Simulation summary

## Al2ZnPt in P-3m1
PBEsol results
lattice constant a: 3.970 Å
length of lattice vector c: 5.069 Å
ρ: 7.546 g/cm³
avg. NN distance rNN: 2.532 Å

## SnVS4 in P3m1
PBE+D3(BJ) results
lattice constant a: 3.473 Å
length of lattice vector c: 11.40 Å
ρ: 4.152 g/cm³
avg. NN distance rNN: 2.470 Å

## Hf4N3 in I4/mmm, -0.5% biaxial strain parallel to (001)
r2SCAN results
lattice constant a: 4.493 Å
length of lattice vector c: 9.119 Å
ρ: 13.64 g/cm³
avg. NN distance rNN: 2.221 Å
shortest Hf–neighbor distance in the first coordination shell: 2.187 Å
longest Hf–neighbour distance in the first coordination sphere: 2.280 Å

## InGa3As2Sb2 in Cmm2, +2% biaxial strain in the (001) plane
PBE results
lattice constant a: 8.767 Å
b lattice parameter: 8.809 Å
length of lattice vector c: 5.991 Å
ρ: 5.148 g/cm³
avg. NN distance rNN: 2.615 Å
shortest In–neighbor distance in the first coordination shell: 2.695 Å

## CSi5N8 in I-4, -0.5% axial strain in the [001] direction
PBEsol results
lattice constant a: 6.380 Å
length of lattice vector c: 6.133 Å
ρ: 3.519 g/cm³
avg. NN distance rNN: 1.645 Å
shortest C–neighbor distance in the first coordination shell: 1.530 Å
longest C–neighbour distance in the first coordination sphere: 1.530 Å

## rock-salt CsCl in Fm-3m, -0.5% axial strain in the [111] direction
PBEsol results
lattice constant a: 6.898 Å
ρ: 3.408 g/cm³
avg. NN distance rNN: 3.449 Å
shortest Cs–neighbor distance in the first coordination shell: 3.449 Å
longest Cs–neighbour distance in the first coordination sphere: 3.449 Å
average transverse strain: 0.192 %
observed: unstrained CsCl (halite type, Fm-3m): density 3.23 g/cm³ (high-temperature phase); unstrained CsCl (β (B1), Fm-3m): a = 7.1 Å (above 730 K)

## NbTi2Hf2N5 in R3m, +0.5% biaxial strain parallel to (0001)
PBE results
lattice constant a: 3.131 Å
length of lattice vector c: 37.98 Å
ρ: 9.513 g/cm³
avg. NN distance rNN: 2.195 Å
shortest Hf–neighbor distance in the first coordination shell: 2.211 Å
longest Hf–neighbour distance in the first coordination sphere: 2.258 Å

## InGaSb2 in P3m1, -2% uniaxial strain along [11-20]
PBEsol results
lattice constant a: 4.454 Å
length of lattice vector c: 7.377 Å
ρ: 5.685 g/cm³
avg. NN distance rNN: 2.689 Å
shortest Sb–neighbor distance in the first coordination shell: 2.655 Å
longest Sb–neighbour distance in the first coordination sphere: 2.820 Å

## BiScO3 in R3m
PBEsol results
lattice constant a: 5.809 Å
length of lattice vector c: 7.392 Å
ρ: 6.962 g/cm³
avg. NN distance rNN: 2.046 Å

## SnCu2Ag in Pmn2_1
PBEsol results
lattice constant a: 4.438 Å
b lattice parameter: 5.024 Å
length of lattice vector c: 5.514 Å
ρ: 9.554 g/cm³
avg. NN distance rNN: 2.706 Å
shortest Cu–neighbor distance in the first coordination shell: 2.685 Å

## Co4NbTi in F-43m, +1.2% biaxial strain parallel to (111)
PBEsol results
lattice constant a: 6.645 Å
ρ: 8.527 g/cm³
avg. NN distance rNN: 2.457 Å
shortest Nb–neighbor distance in the first coordination shell: 2.733 Å
longest Nb–neighbour distance in the first coordination sphere: 2.886 Å
(111) out-of-plane strain: -0.760 %

## AgAsO2 in P4mm, under an applied pressure of 1.5 GPa
PBEsol results
lattice constant a: 3.605 Å
ρ: 7.116 g/cm³
avg. NN distance rNN: 2.067 Å
average As-site bond length (4 nearest neighbors): 1.968 Å